DFT results

Bi at the Ge position (Bi_Ge) in Ni5GeSi (space group P4/mmm, no. 123) (1 of 4 replaced) was studied in PBEsol, where its substitution energy E_sub equals 1.9 eV.

PbSe (space group P63/mmc, no. 194) was studied in HSE06 (remark: doubtful: it includes the strain energy of another functional's geometry), where its enthalpy of formation equals -0.6 eV per atom. In experiments on PbSe (Fm-3m), the formation enthalpy is -99.997 kJ/mol.

Within r2SCAN, a neutral vacancy on the Ag sublattice (V_Ag) (5-fold site) in Ca2Ag3Ga4Al (space group P-4m2, no. 115) (calculated in a cell of 30 atoms) is found to have a N(E) within ~0.4 eV of EF of 0.428 states/eV per atom.

the ScMnGe (001) surface (space group P4/nmm, no. 129) (6.7 Å thick) was studied in PBEsol, where its electron work function equals 3.2 eV.

Within SevenNet-l3i5 (machine-learned potential), Li2PbGeSe4 (space group I-42m, no. 121) is found to have a volume per atom of 25 Å³ per atom.

Within BEEF-vdW, a neutral N interstitial (N_i) in Zr4InTe8 (space group R-3m, no. 166) (26-atom cell, chemical potentials of the pure elements) (remark: doubtful: it includes the strain energy of another functional's geometry) is found to have a ΔEf of 0.0 eV.

the YTaN2O (110) surface (space group Pmc21, no. 26) (9.4 Å thick) was studied in HSE06, where its surface energy γ equals 1.4 J/m2.

Within r2SCAN+D3(BJ)-ATM, the MgZrRh (100) surface (space group P4/nmm, no. 129) (9.7 Å thick) is found to have an electron work function of 3.8 eV.

Nb4VRu3 (space group Cmmm) was studied in r2SCAN, where its volume per atom equals 16 Å³ per atom.

PdTe5 (space group P2/m, no. 10) was studied in PET-OMat-S (machine-learned potential), where its volume per atom equals 30 Å³ per atom.

Within WC, TaIr (space group P4/mmm) is found to have a N(E) within ~0.4 eV of EF of 0.750 states/eV per atom.

BaAu2SnS4 (space group I222) was studied in PBEsol, where its enthalpy of formation equals -0.8 eV per atom.

TlP5 (space group Pmc21, no. 26) was studied in r2SCAN, where its enthalpy of formation equals -0.1 eV per atom.

Within PET-OMat-S (machine-learned potential), Co8C3N (space group C2/m, no. 12) is found to have an enthalpy of formation of 0.1 eV per atom.

Within HSE06, Mg at the In position (Mg_In) (7-fold site) in Pt3In4 (space group R-3m, no. 166) (1 of 16 replaced) is found to have a N(E) within ~0.4 eV of EF of 0.336 states/eV per atom.

Sr2AgZn (space group Pm) was studied in HSE06, where its N(E) within ~0.4 eV of EF equals 0.615 states/eV per atom.

Within PBEsol, the Pd7BiTe2 (100) surface (space group I4/mmm, no. 139) (6.5 Å thick) (remark: doubtful) is found to have a N(E) within ~0.2 eV of EF of 0.604 states/eV per atom.

Within r2SCAN, Sr at the La position (Sr_La) in LaNi2O4 (space group C2/c, no. 15) (1 of 4 replaced) is found to have a unit-cell parameter a of 8.223 angstrom, a cell length b of 9.635 angstrom, a c of 5.847 angstrom, a mean dopant–neighbour distance over the 8 closest atoms of 2.589 angstrom and a per-atom volume change ΔV/V0 of 0.643 %.

Cd2HgO3 (space group R-3m, no. 166) was studied in OFR2, where its computed band-gap energy equals 0.0 eV.

CoC14N2H18O5 (space group Pm) was studied in PBEsol+SOC, where its maximum spin magnetic moment on a single atom equals 2.556 μ_B and its largest magnitude of the atomic orbital moment μL equals 0.015 μ_B.

Within mBEEF, PdTe (space group R3m, no. 160) is found to have a N(E) within ~0.2 eV of EF of 0.438 states/eV per atom.

The (100) surface of CaAuInGa (space group C2/m) (15.6 Å film) was studied in PBEsol, where its computed band-gap energy equals 0.0 eV.

A neutral vacancy on the Ba sublattice (V_Ba) in BaSrSi (space group F-43m, no. 216) (calculated in a cell of 24 atoms) was studied in PBEsol (remark: doubtful: the moment doesn't fit the electron count, so bands are partly filled on this k-mesh), where its computed maximum bandgap in the neighbourhood of the Fermi energy equals 0.252 eV and its computed energy separation between the highest filled and lowest empty states equals 0.000 eV.

Within SevenNet-0 (machine-learned potential), Mn at the Nb position (Mn_Nb) in NbGe2 (space group P3212, no. 153) (1 of 9 replaced) is found to have a substitution energy E_sub of 1.2 eV.

Within r2SCAN, the BaAg2BiAs (100) surface (space group P4/nmm, no. 129) (4.7 Å thick) is found to have an electron work function of 3.4 eV.

Within PBEsol, the PtNi2Cu3 (11-20) surface (space group P3m1, no. 156) (7.8 Å thick) is found to have an electron work function of 4.7 eV.

A neutral vacancy on the Sc sublattice (V_Sc) (site 4 of 4) in YSc4AlN6 (space group Cm, no. 8) (24-atom cell, chemical potentials of the pure elements) was studied in optB86b-vdW (remark: doubtful: it includes the strain energy of another functional's geometry), where its ΔEf equals 9.9 eV.

Ru at the Nb position (Ru_Nb) in D022 NbAl3 (space group I4/mmm, no. 139) (1 of 9 replaced) was studied in PBEsol, where its N(E) within ~0.4 eV of EF equals 0.227 states/eV per atom.

Within HISS, N at the O position (N_O) (site 3 of 6) in α-CuI2O6 (1 of 24 replaced) (remark: doubtful) is found to have a computed maximum bandgap in the neighbourhood of the Fermi energy of 3.522 eV.

Ag at the Au position (Ag_Au) in La2Ni4AuSb3 (space group P-4m2, no. 115) (1 of 4 replaced) was studied in PET-OMAD-S (machine-learned potential), where its substitution energy E_sub equals 0.4 eV.

In3Al3GaP2As5 (space group Cm, no. 8) was studied in r2SCAN+D3(BJ)-ATM, where its directionally averaged hole effective mass (harmonic mean) equals 0.227 m0 and its ΔH_mix relative to In3Al4P2As5 (Cm) and In3Ga4P2As5 (Cm) equals 1.662 meV/atom.

Within r2SCAN+SOC, the IrPt8 (001) surface (space group I4/mmm, no. 139) (7.8 Å thick) is found to have a N(E) within ~0.2 eV of EF of 1.424 states/eV per atom.